DFT results

With r²SCAN, we obtain for AlMgSr<sub>2</sub> (P4/mmm, tetragonal) a plasma frequency of 4.13 eV, a rms Fermi velocity of 5.71 ×10⁵ m/s, a resistivity times mean free path of 18.2 ×10⁻¹⁶ Ω m², a lowest plasma frequency of 3.58 eV, a highest plasma frequency of 4.39 eV and a resistivity times mean free path along best axis of 15.9 ×10⁻¹⁶ Ω m².
With r²SCAN, we obtain for CaSr<sub>3</sub>Ba<sub>3</sub> (P6<sub>3</sub>/m, hexagonal) a plasma frequency of 0.78 eV, a rms Fermi velocity of 2.02 ×10⁵ m/s, a resistivity times mean free path of 183 ×10⁻¹⁶ Ω m², a lowest plasma frequency of 0.56 eV, a highest plasma frequency of 1.09 eV and a resistivity times mean free path along best axis of 97.5 ×10⁻¹⁶ Ω m².
Calculations on MgSO<sub>4</sub> (Pmn2<sub>1</sub>, orthorhombic) with r²SCAN yield an energy of formation of -2.10 eV per atom. In the lab, MgSO4 (Cmcm) shows a formation enthalpy of -1284.9 kJ/mol (298 K).
Calculations on Mn<sub>2</sub>NaCs<sub>3</sub>I<sub>9</sub> (P-3m1, trigonal) with r²SCAN+U+rVV10 yield a mean Bader charge (Cs) of 0.85 e, a mean Bader charge (Na) of 0.85 e, a mean Bader charge (Mn) of 1.22 e and a mean Bader charge (I) of -0.65 e.